Mo growth on Mo(110) by thermal ALD, half-cycle A: MoOCl3, half-cycle B: CH3CH2OH, doses: 10 Pa for 2 s then 100 Pa for 10 s, with 5 s purges; a mean-field microkinetic model on RPBE//rev-vdW-DF2 (worse than guessing on published processes) (remark: this model missed its lab check; saturation is unsure, as dense layers rebuild the surface; etching, with solid Mo2C favoured; that may be false, as this functional puts deposition too far uphill; etching may be this functional's error); net Mo growth per cycle (400 °C): -1.4 atoms/nm²